Compound	System	Functional	Remark	Ru-O distance in the transition state (breaking bond) [Å]	Magnitude of the transition state's imaginary frequency (rigid slab) [cm-1]	Net Bader charge on the adsorbate in the transition state [e]	Zero-point correction to the forward barrier [eV]
the reaction Ru(acac)2(CO)2* → Ru(acac)(CO)2* + acac* on Ru(10-15) precovered with 5.9 O per nm²	1.69 nm² cell, acac: acetylacetonate	rev-vdW-DF2	the layer rearranges into a higher form than its reference, and a lower one may exist; the search may have missed a lower arrangement of the layer; DFT didn't follow the whole path	2.15	157	-0.89	-0.07